When cleavage along the (10$\bar{1}$0) plane of tantalum mononitride (space group #189) (ε-phase, cut across an interplanar spacing of 1.50 Å, one surface exposing both Ta and N, the opposite surface Ta-terminated) is calculated with PBEsol on rescaled r2SCAN geometries (remark: not checked against measurements; may be of another magnetic state), the rigid work of separation (both faces together, unrelaxed) is 7.38 J/m² and the peak traction (in rigid separation, estimated at r2SCAN's peak opening) is 57.7 GPa.